Simulation summary

Ca2Ir5B2As in P4/mbm by a learned potential, on slabs that it relaxed and DFT didn't → mean surface energy γ of the equilibrium morphology (slabs relaxed by ML force field, not by DFT) 1.76 J/m^2, relative area of the predominant {hkl} family on the equilibrium crystal shape (ECS), from MLIP-optimized slabs without DFT reoptimization 35 %, Wulff shape flatness (MLIP-relaxed slabs, no DFT relaxation) 1.13, elongation of the Wulff construction from slabs optimized with a machine learning interatomic potential but not with DFT 1, Wulff particle sphericity Ψ (surface slabs relaxed by a machine-learning force field, not DFT) 0.95
La2Ga3 in Cmcm by a learned potential, on slabs that it relaxed and DFT didn't → mean surface energy γ of the equilibrium morphology (slabs relaxed by ML force field, not by DFT) 0.99 J/m^2, relative area of the predominant {hkl} family on the equilibrium crystal shape (ECS), from MLIP-optimized slabs without DFT reoptimization 47 %, Wulff shape flatness (MLIP-relaxed slabs, no DFT relaxation) 1.54, elongation of the Wulff construction from slabs optimized with a machine learning interatomic potential but not with DFT 1, Wulff particle sphericity Ψ (surface slabs relaxed by a machine-learning force field, not DFT) 0.88
Ti<sub>2</sub>ZnN MAX phase by a learned potential, on slabs that it relaxed and DFT didn't → mean surface energy γ of the equilibrium morphology (slabs relaxed by ML force field, not by DFT) 2.26 J/m^2, relative area of the predominant {hkl} family on the equilibrium crystal shape (ECS), from MLIP-optimized slabs without DFT reoptimization 42 %, Wulff shape flatness (MLIP-relaxed slabs, no DFT relaxation) 1, elongation of the Wulff construction from slabs optimized with a machine learning interatomic potential but not with DFT 1, Wulff particle sphericity Ψ (surface slabs relaxed by a machine-learning force field, not DFT) 0.95
rutile-type iron(II) fluoride by a learned potential, on slabs that it relaxed and DFT didn't → mean surface energy γ of the equilibrium morphology (slabs relaxed by ML force field, not by DFT) 0.73 J/m^2, relative area of the predominant {hkl} family on the equilibrium crystal shape (ECS), from MLIP-optimized slabs without DFT reoptimization 46 %, Wulff shape flatness (MLIP-relaxed slabs, no DFT relaxation) 1.15, elongation of the Wulff construction from slabs optimized with a machine learning interatomic potential but not with DFT 1, Wulff particle sphericity Ψ (surface slabs relaxed by a machine-learning force field, not DFT) 0.95